Computed values

With GGA-PBEsol, we obtain for C40 niobium disilicide (0001) in P6_422, hexagonal (film thickness 8.8 Å) an electronic DOS in a window of about ±0.2 eV centered on the Fermi energy of 0.766 states/eV per atom.
With r2SCAN+D3(BJ), we obtain for Li2ClF (110) in P4/mmm, tetragonal (film thickness 4.8 Å) (remark: doubtful: the cells may differ in a second way, such as a distortion that only some of them made, so their differences needn't come from the stated change) a theoretical smallest direct gap of 7.250 eV.
With AM05, we obtain for Cr2CO (11-20) in P-6m2, hexagonal (film thickness 4.1 Å) (remark: doubtful) a work function Φ of 4.2 eV.
Calculations on a neutral Ge-on-Si antisite (site 5 of 10) in GeSi5 in Cm (36-atom cell, Ge-rich) with GGA-PBEsol yield a formation energy of 0.1 eV.
Calculations on Mg2AgCuAs2 (001) in P-4m2, tetragonal (film thickness 19.9 Å) with vdW-DF2 yield an electronic DOS in a window of about ±0.2 eV centered on the Fermi energy of 0.086 states/eV per atom.
With r²SCAN, we obtain for ScAl2B5N8 in Cm, monoclinic a volume per atom of 8 Å³ per atom.
Calculations on ScInN2 in P3m1, trigonal with GGA-PBEsol yield a bulk elastic modulus of 113 GPa.
Calculations on theta-tantalum nitride (11-20) in P-6m2, hexagonal (film thickness 10.2 Å) with revPBE yield a work function Φ of 4.3 eV. In experiments on TaN (phase not stated), the work function is 4.3 eV (film, approximate, gate metal).
Calculations on a neutral Y-site vacancy (V_{Y}) in ScYO3 in C2/m, monoclinic (30-atom cell, chemical potentials of the pure elements) with GGA-PBE (remark: doubtful: it includes the strain energy of another functional's geometry) yield a formation energy of 12.5 eV.
Calculations on a N-for-O substitution (N_{O}) (site 2 of 4) in CdSn5O6 in Pmm2, orthorhombic (N doping level: 16.7%) with r2SCAN+D3(BJ) yield an electronic DOS in a window of about ±0.4 eV centered on the Fermi energy of 0.129 states/eV per atom.
Calculations on WMoO6 in Pm with DFT-LDA (remark: doubtful: it includes the strain energy of another functional's geometry) yield a ΔEf of -2.3 eV per atom.
With GGA-PBEsol, we obtain for a neutral Ge vacancy (next to 4 Sn) in Sn2GeSi in P3m1 (32-atom cell) a mean radial displacement of the defect's first coordination shell (positive outward) of -0.476 Å and a maximum change in position of a host atom of 0.527 Å.